* amorphous HfO2 with 6.7 OH per nm², reaction O-H* + HfCl4 → O-HfCl3* + HCl at a full inhibitor layer of benzoic acid (bound by PhCOOH + OH* → C7H5O2* + H2O; 5.0 per nm²), 1.19 nm² cell: HSE06-D3(BJ)//r2SCAN+rVV10 (remark: not checked against measurements; from a constrained structure, not a true saddle; one patch of a glass that a learned potential made) ΔE‡ relative to the separated reactants 3.58 eV, reaction barrier from the adsorbed state 4.12 eV, ΔE‡ shift of the TS level by the inhibitor (inhibited − uninhibited, best site on each) 5.34 eV
* bare TiN(100) slab, reaction [CH3O]* + Ru(PhEt)(Et-chd) → [CH3O]Ru(PhEt)* + Et-chd (Ru(PhEt)(Et-chd) = (1-ethyl-1,4-cyclohexadiene)(ethylbenzene)ruthenium) at a full inhibitor layer of trimethoxy(propyl)silane (bound by Si(nPr)(OMe)3 → SiC5H13O2* + CH3O*; 1.7 per nm²), less one molecule per cell,, 1.78 nm² surface unit cell, gas-phase pressure of 10 Pa: transition-state theory on optB88-vdW//r2SCAN+rVV10 (remark: not checked against measurements; a spectator ligand has slipped on or left its metal; from a constrained structure, not a true saddle; the separated products may be too high; with estimated vibrations) log10 of the net turnover frequency in s⁻¹ at 350 °C, neglecting competing reactions -13.9
* amorphous SiO2 with 4.1 OH per nm², reaction O-H* + HfCl4 → O-HfCl3* + HCl at a full inhibitor layer of benzoic acid (bound by PhCOOH + OH* → C7H5O2* + H2O; 3.4 per nm²), 1.45 nm² cell: HSE06-D3(BJ)//r2SCAN+rVV10 (remark: not checked against measurements; one patch of a glass that a learned potential made; the slab has a lower form) ΔE‡ relative to the separated reactants 1.07 eV, reaction barrier from the adsorbed state 2.12 eV, ΔE‡ shift of the TS level by the inhibitor (inhibited − uninhibited, best site on each) 1.80 eV, reaction energy before product desorption, relative to the separated reactants 1.01 eV, overall energy change of reaction from isolated reactants to isolated products 0.53 eV
* bare (110) face of tungsten, reaction SiH(NMe2)3 → Si(NMe2)3* + H* (SiH(NMe2)3 = tris(dimethylamino)silane) at a full inhibitor layer of aniline (bound by aniline → C6H6N* + ½ H2; 2.7 per nm²), less one molecule per cell,, 1.48 nm² surface unit cell, gas-phase pressure of 10 Pa: transition-state theory on r2SCAN+rVV10 (remark: not checked against measurements; with estimated vibrations) Arrhenius activation energy of the reaction from the adsorbed state at 250 °C 0.41 eV, log10 of the first-order pre-exponential factor for reaction of the adsorbed species in s⁻¹ at 250 °C 10.3, log10 of the forward rate constant from the adsorbed state (s⁻¹) at 250 °C 6.4, common logarithm of the rate coefficient for the reverse process (per second) at 250 °C 8.8, log10 of the reaction probability at 250 °C -2.4
* bare (0001) face of ruthenium, bis(ethylcyclopentadienyl)ruthenium adsorbed on a full inhibitor layer of (dimethylamino)dimethyl(octyl)silane (bound by SiMe2(nOct)(NMe2) → SiC12H28N* + ½ H2; 1.9 per nm²), in-plane cell area 1.57 nm²: rev-vdW-DF2//r2SCAN+rVV10 (remark: not checked against measurements; the inhibitors move aside, over an unknown barrier) adsorption energy for molecular (undissociated) adsorption, negative if favorable -0.85 eV